Within r2SCAN, the (10-10) surface of PdPtBi2 (space group P-3m1) is found to have a γ_surf of 0.68 J m⁻².
The (210) surface plane of cubic lead titanium oxide (space group Pm-3m, no. 221) was studied in r²SCAN+rVV10, where its γ_surf equals 1.16 J m⁻².
Within r2SCAN, the (11-20) surface plane of Pd6Ca2P3 (space group P-62m, no. 189) is found to have a γ_surf of 1.13 J m⁻².
Within r2SCAN, the (21-1) surface of Co4Rh (space group P21/m) is found to have a γ_surf of 2.35 J m⁻².
The (112) surface of NbXe8I7F56 (space group I4) was studied in r²SCAN+rVV10, where its γ_surf equals 0.17 J m⁻².
Within r²SCAN+rVV10, the (100) surface of LiAl5O8 (space group F-43m) (remark: may be polar) is found to have a γ_surf of 1.66 J m⁻².
The (021) surface plane of Ti2ScN (space group Cmmm, no. 65) was studied in r2SCAN, where its γ_surf equals 1.93 J m⁻².
The (11-23) surface plane of NiAs-type titanium monoantimonide was studied in r2SCAN, where its γ_surf equals 1.17 J m⁻².